Simulation summary

DFT (r2SCAN) run on underdense amorphous InGaZnO4 of density 5.24 g/cm³, O atom (bonded to 3 Ga; 3.61 Å from the defect) at interstitial H (charge -1; as a hydroxyl; nearest metals In at 2.6 Å, In at 2.6 Å, Ga at 2.7 Å, Ga at 2.8 Å and In at 2.8 Å) (remark: not checked against measurements; a learned potential made the glass; metals trap two of the electrons, and in HSE06 such forms are almost never as stable as charge +1; without the cell's charged background, about 0.2 eV higher per unit of positive charge; with the core hole its sign may differ) finished: initial-state contribution to the O 1s binding energy shift from the average over O atoms in the defect-free film = 0.07 eV, defect-induced initial-state shift in the O 1s binding energy of the same atom = -0.56 eV
scalar-relativistic r2SCAN run on strontium–osmium neutral-atom pair in isolation, lowest state found, V(r)/(Z_1Z_2e²/4πε_0r) (remark: not checked against measurements; lacks spin-orbit coupling, which matters here) finished: interatomic screening function at 1.8 Å separation = 0.000125, interatomic screening function at 2 Å separation = -1.64e-05, interatomic screening function at 2.2 Å separation = -7.29e-05
r2SCAN+rVV10 run on an adatom of Ti on the Se face on free-standing monolayer WSSe (Janus 2H) (remark: the same atoms are lower as another defect; such values missed their lab check) finished: (0/1+) defect level above the top of the valence band = 0.96 eV, donor ionization energy (0/1+) = 0.89 eV, (+1/0) charge transition level relative to the vacuum level = -4.70 eV, acceptor ionization energy (1-/0) = 2.08 eV, (1-/0) defect level below the bottom of the conduction band = -0.23 eV, (0/-1) charge transition level relative to the vacuum level = -3.58 eV
RPA@PBEsol//r2SCAN+rVV10 run on Cl(ads) on bare Cu(100), atomic adsorption, 0.99 adsorbates per nm² (remark: not checked against measurements) finished: E_ads (negative for stable adsorption) = -3.27 eV
r2SCAN with spin–orbit coupling + a Boltzmann size-effect model run on cubic Li2AgSn (#216), grain-boundary-free, perfectly rough surfaces (p = 0), orientationally averaged (remark: not checked against measurements; its bulk resistivity comes from a calculation that missed its lab check) finished: electrical resistivity as a 5 nm thin film at 295 K = 20.9 micro-ohm cm, electrical resistivity as a 10 nm thin film at 295 K = 15.4 micro-ohm cm, electrical resistivity as a 20 nm thin film at 295 K = 12.3 micro-ohm cm, electrical resistivity as a 50 nm thin film at 295 K = 10.5 micro-ohm cm
DFT (r2SCAN) run on amorphous In-Ga-Zn oxide (In:Ga:Zn = 1:4:1), Ga atom (with a share of the trapped electrons; neighbours O at 1.87, 1.91 and 1.92 Å; nearest metal In at 2.67 Å; 1.65 Å from the defect) at an O vacancy (charge 0; the missing O was bonded to 1 In and 1 Ga; nearest metals Ga at 1.6 Å, In at 1.7 Å, Ga at 2.8 Å, Zn at 3.0 Å and Ga at 3.7 Å) (remark: not checked against measurements; a learned potential made the glass; with the core hole its sign may differ) finished: initial-state contribution to the Ga 1s binding energy shift from the average over Ga atoms in the defect-free film = 0.08 eV, defect-induced initial-state shift in the Ga 1s binding energy of the same atom = 0.36 eV
rev-vdW-DF2 run on Co/Si-terminated CoSi(100) with one Co atom 0.1 Å below the surface replaced by Ru (remark: this method missed its lab check on pure metals; the clean slab may be magnetic) finished: substitution energy ΔE_sub (Ru source: solid Ru, Co sink: bulk ferromagnetic Co) = 0.05 eV
rev-vdW-DF2 run on CH3 adsorbed on Sc/Si-terminated ScSi(010) (axes c < a < b) (remark: the program warned about an electronic state) finished: shortest C–Sc bond length between adsorbate and surface = 2.44 angstrom, maximum C-H bond length within the adsorbate = 1.12 angstrom
optB88-vdW//rev-vdW-DF2 run on cubic NiSi2 (#225), (311)-oriented surface, outer planes as cut: Ni/Si/Si/Ni at depths of 0.0/0.4/1.2/1.6 Å (remark: not checked against measurements) finished: vacuum work function = 4.64 eV [observed: NiSi2 (Fm-3m): work function = 5.03 eV]
ωB97M-V/C-PCM//B3LYP-D4 run on acetic acid attack in water that cleaves the Si–O bond of a Si(OSiH3)3-OH cluster used to model SiO2, extra explicit waters: 3, etchant: 1 M, mechanism: associative (remark: this method missed its lab check) finished: Gibbs free energy of the reactant complex relative to the separated reactants at 25 °C = 20.2 kJ/mol, Gibbs free energy of the first transition state (Si-O bond formation and H transfer) relative to the separated reactants at 25 °C = 66.1 kJ/mol, Gibbs free energy change for forming the intermediate adduct from the separated reactants at 25 °C = 59.5 kJ/mol, free energy of the second transition state (Si–O bond breaking) relative to the isolated reactants at 25 °C = 64.4 kJ/mol, ΔG of the product complex vs. separated reactants (25 °C) = 51.7 kJ/mol
transition-state theory on r2SCAN-D4//PBE0-D3(BJ) run on gas-phase reaction BiH2(OiPr) → BiH3 + Me2CO (remark: not checked against measurements) finished: common logarithm of the unimolecular rate coefficient in the high-pressure limit (s⁻¹), 200 °C = -7.1, common logarithm of the unimolecular rate coefficient in the high-pressure limit (s⁻¹), 300 °C = -3.5, common logarithm of the unimolecular rate coefficient in the high-pressure limit (s⁻¹), 400 °C = -1.0
harmonic transition-state theory on r2SCAN+rVV10//rev-vdW-DF2 run on the reaction SiH2F2* → SiHF2* + H* on Si-terminated TaSi2(10-12) (remark: the same calculation in rev-vdW-DF2 missed its lab check on barriers) finished: decadic logarithm of the forward rate coefficient in s⁻¹ at 200 °C = 12.5, decadic logarithm of the forward rate coefficient in s⁻¹ at 300 °C = 12.7, decadic logarithm of the forward rate coefficient in s⁻¹ at 400 °C = 12.8, base-10 logarithm of the per-site reverse rate constant in s⁻¹ at 300 °C and unit coverages = 10.2, log10 γ at 300 °C, γ = reaction probability per gas-surface collision = 0.0